Computed values

Formula & Space group & Case & Theory & Remark & Result \\
\hline
cubic Cu & No. 225 & C_i–Cl_Cu defect pair, 108 atoms in the defect-free supercell & r2SCAN & not checked against measurements & binding energy of the lowest-energy configuration found (positive = attractive) 0.230 eV \\
gaseous VOF3⁺ & - & doublet, cation of: trifluorooxovanadium & ωB97X-D3(BJ) & - & lowest spin population on an individual fluorine atom from Hirshfeld analysis 0.02; max. Hirshfeld spin on any one F atom 0.05 \\